the reactant complex of the gas-phase reaction Ru(C2H5)Cp(CO) + B(OH)(OSiH3)2 → RuH(OB(OSiH3)2)(C2H5)Cp(CO) (singlet; second reactant: a molecular model of boron's hydroxyl; surface modeled: silica) was studied in PW6B95-D3(BJ)//ωB97X-D3(BJ) (remark: not checked against measurements), where its enthalpy at 298 K relative to the separated reactants equals -29.7 kJ/mol.